With DFT (r2SCAN), we obtain for La2Ni4Ge3Sb [P-4m2] a NN Ni–Ge separation of 2.43 Å, a NN Ni–Sb separation of 2.50 Å and a NN La–Ni separation of 3.16 Å.